Crystal	Space group	System	Functional	m_e* [mₑ]
Ag1 S1 Tl1	P4/nmm, no. 129	-	DFT-r2SCAN	0.20
ordered AgAl₀.₅Ga₀.₅S₂	P3m1, no. 156	(2+2) SL	DFT-r2SCAN	0.44